DFT results

crystal & space group & method & result \\
\hline
ZrTi2Pd4As4 & No. 6 & r2SCAN & formation energy -0.80 eV per atom \\
RhSb & No. 62 & r2SCAN & plasma frequency 3.55 eV; rms Fermi velocity 4.94 ×10⁵ m/s; resistivity times mean free path 21.1 ×10⁻¹⁶ Ω m²; lowest plasma frequency 3.37 eV; highest plasma frequency 3.84 eV; resistivity times mean free path along best axis 18.9 ×10⁻¹⁶ Ω m² \\